Computed values

We ran HSE06-D3(BJ)//r²SCAN+rVV10 with a CCSD(T) cluster correction on the etch step (*NH)SiF(CH3)2 + HF(g) + NH3(g) → *NH2 + NH3(g) + SiF2(CH3)2(g) (HF breaking the last Si-N back bond, with NH3 as the proton's relay) on hydroxylated (101) face of α-cristobalite (SiO₂) bearing 4.9 Q³ silanols per nm² (1.63 nm² surface cell) (remark: r2SCAN+rVV10 missed its lab check on barriers; a higher saddle may lie on the way; a proton is already shared or passed in the adsorbed state) and found that its energy barrier from the adsorbed reactants to the transition state is 0.65 eV and its overall activation energy (maximum energy rise from any state to any later state, desorption included) is 0.90 eV.